Simulation summary

ordered Zr₁.₅Ti₀.₅Pd in Amm2
functional: PET-OMat-S (machine-learned potential)
shear modulus (Hill average): 38.52 GPa
Young's modulus (Hill average): 104.3 GPa
highest zone-centre vibration of the computed cell: 222.9 cm⁻¹
energy of mixing from Zr2Pd and Ti2Pd in the I4/mmm structure: 21.45 meV/atom
Poisson's ratio (Hill average): 0.353
longitudinal speed of sound in a polycrystal: 4.696 km/s